[HISS] vacant O site with 2 of the surrounding O atoms replaced by 2 N near the SiO2/InGaZnO4 interface (both amorphous, model 2), 0.5 Å into the amorphous InGaZnO4 from interface 2 (remark: one site in one model; the defect moves or rebonds away from this site; includes a wider rearrangement of the stack; an unsure charge correction; the same calculation in HSE06 missed its lab check): defect level (+4/+2) above EV of a-InGaZnO4 = 2.26 eV, defect level (+2/0) above EV of a-InGaZnO4 = 2.49 eV
[HISS] interstitial oxygen near the interface between amorphous Al2O3 and the underlying amorphous InGaZnO4, 3.9 Å into the amorphous InGaZnO4 from interface 1, bonded to 1 Ga + 2 O at charge +2, bonded to 1 Ga + 2 In at charge -2 (remark: one site in one model; the same calculation in HSE06 missed its lab check): defect level (0/-2) above EV of a-InGaZnO4 = 2.30 eV